Compound; Symmetry; Case; Method; Result; measured
MgTa2Mn; P4/mmm; no spin; r2SCAN meta-GGA; V/N 16.9 Å3/atom; -
Y3RuSb4; R-3m; -; r2SCAN+rVV10; "density ρ 6.75 g/cm^3; energy above the convex hull of competing phases 147 meV atom⁻¹; energy of cohesion 4.83 eV per atom; N(E_F) 0.42 per eV per atom"; -
Be4BP; I-4; -; r2SCAN meta-GGA; formation enthalpy 0.50 eV per atom; -
ScSe2; C2/m; -; G0W0 with spin-orbit coupling; calculated band gap 1.33 eV; -
Cs3Ba2Be3F13; P6_3/m; -; diffusion Monte Carlo on cohesion (with LDA's fixed nodes, against r2SCAN); change in cohesive energy on going from DFT to diffusion QMC 0.02 eV per atom; -
SnN2O6; P2_1; -; r2SCAN+rVV10; V/N 12.6 Å3/atom; -
SrMn3HfN5; Cmc2_1; -; r2SCAN meta-GGA; formation enthalpy -0.79 eV per atom; -
HfTi2Cr3Ge3; Amm2; (122) surface; DFT (PBEsol); surface energy σ 2.21 J/m2; -
Nb4P3N; R-3m; -; r2SCAN+rVV10; "density ρ 6.75 g/cm^3; energy above the convex hull of competing phases 182 meV atom⁻¹; energy of cohesion 6.33 eV per atom; N(E_F) 0.32 per eV per atom"; -
(10-1)-oriented CdBr2Cl3 surface; P-1; -; r2SCAN+rVV10; surface energy σ 0.20 J/m2; -
TiMn2; R-3m; double counting: fixed, bands: r2scan, kelvin: 600; r2SCAN+DMFT at 600 K with a fixed double counting; magnetic-ion PDOS normalized to the total DOS at the poorer DMFT gap edge (0 when the gap is absent or determined by a wide band) 0.00 %; -
ZrSi2N4; R-3; -; the learned potential PET-MAD, at its own relaxed structure and not DFT's; "volume V after geometry optimisation with a machine-learned force field 12.06 Å3/atom; MLFF-predicted E_form after MLFF relaxation -1.359 eV per atom; energy relative to competing phases from a machine-learning potential at its own optimized geometries 96 meV atom⁻¹"; -
CoF2; Fm-3m; -; r2SCAN+U; formation enthalpy -2.33 eV per atom; CoF2 (P42/mnm): formation enthalpy -157 kcal/mol (298 K)
NaAl(CO3)(OH)2; Imma; -; HSE06 hybrid DFT; calculated smallest valence-to-conduction band separation at the same k-point 7.26 eV; -
BiVO4; P2_1/m; -; r2SCAN meta-GGA; "density ρ 7.10 g/cm^3; energy above the convex hull of competing phases 61 meV atom⁻¹; energy of cohesion 5.11 eV per atom"; BiVO4 (pucherite, Pbcn): density 6.57 g/cm³ (calculated from X-ray cell)
NaCuF3; P-1; -; r2SCAN meta-GGA; "density ρ 4.11 g/cm^3; energy above the convex hull of competing phases -8 meV atom⁻¹; energy of cohesion 3.83 eV per atom"; -
Na4Cu2Co2O5; P4_2/mnm; -; r2SCAN+U; net magnetization 0.00 μ_B/atom; -
BaSrZr2O6; Imm2; -; HSE06 hybrid DFT; calculated smallest valence-to-conduction band separation at the same k-point 5.10 eV; -
Sr3Y2Sb4; Pmc2_1; -; r2SCAN+rVV10; calculated band gap 0.00 eV; -
In4Sb3As; P-43m; -; r2SCAN+rVV10; V/N 33.0 Å3/atom; -
NaBa2Cu2O5; Immm; -; r2SCAN+U; V/N 15.2 Å3/atom; -
Al3MoO6; Pna2_1; -; r2SCAN+U; "largest atom-resolved magnetic moment 1.75 μB; saturation magnetisation μ_0M_s 0.00 T; ferromagnetic stabilization energy relative to the lowest competing magnetic order -6 meV per magnetic atom"; -
LiTa12O12; P4/mmm; -; r2SCAN meta-GGA; compression modulus 274 GPa; -
NaTiHg; P21/m; -; r2SCAN meta-GGA; V/N 22.8 Å3/atom; -
Sr2MnWO6; P2_1/c; -; r2SCAN+U; "density ρ 6.53 g/cm^3; energy above the convex hull of competing phases -43 meV atom⁻¹"; Sr2MnWO6 (cubic, (NH4)3FeF6 type, Fm-3m): density 6.59 g/cm³ (calculated from lattice constant)
Ta4V13Cr3B16; I4/m; -; r2SCAN meta-GGA; "density ρ 7.88 g/cm^3; energy above the convex hull of competing phases 93 meV atom⁻¹; energy of cohesion 6.35 eV per atom; N(E_F) 0.36 per eV per atom"; -
Fe3TeI4; P2_13; -; r2SCAN+U+rVV10; compression modulus 17 GPa; -
Zr5Os2B8; Immm; -; r2SCAN meta-GGA; "density ρ 8.83 g/cm^3; energy above the convex hull of competing phases 126 meV atom⁻¹; energy of cohesion 7.09 eV per atom; N(E_F) 0.26 per eV per atom"; -
ScMoO3; P-1; -; r2SCAN meta-GGA; "density ρ 5.43 g/cm^3; energy above the convex hull of competing phases 118 meV atom⁻¹; energy of cohesion 6.40 eV per atom"; -
KMnO4; Pnna; -; HSE06 hybrid DFT; net magnetization 0.00 μ_B/atom; -
CdMoTe2; Cm; -; r2SCAN+rVV10; V/N 30.2 Å3/atom; -
BaIr2S4; P2_1/m; no spin; r2SCAN meta-GGA; V/N 22.6 Å3/atom; -